| compound | symmetry | system | functional | remark | result |
|---|---|---|---|---|---|
| GaInO3 II | - | rhenium substituting for gallium, 25% Re | HSE06 | doubtful: the moment doesn't fit the electron count, so bands are partly filled on this k-mesh | total magnetic moment per cell 0.625 μ_B; largest on-site spin moment 0.460 μ_B |
| In2Ga4P5Sb | Cm | neutral In vacancy (next to 4 P), 36-atom cell | optPBE-vdW | doubtful | total magnetic moment per cell 0.449 μ_B; largest on-site spin moment 0.048 μ_B |
| tetragonal CoFe2Ni4 | I4/mmm | - | PBEsol | - | volume 10.6 Å³/atom |
| tetragonal CoPdZr4 | P4/mcc | (101) surface, 4.1 Å film | r²SCAN+rVV10 | - | WF 3.61 eV |
| trigonal C2Hf3Sn2Zr | P3m1 | - | r2SCAN | - | volume 17.5 Å³/atom |
| RhS3Sb | - | iridium substituting for rhodium in a sheet, 1 in 8 | r²SCAN+rVV10 | - | substitutional energy 0.42 eV |
| cubic Ta | Im-3m | - | PBEsol | - | density of states within about 0.4 eV of the Fermi energy 1.308 states/eV per atom |
| orthorhombic Al2As3In2P | Amm2 | tin substituting for arsenic (site 1 of 2), 1 in 12 | PBEsol | - | substitutional energy 1.80 eV |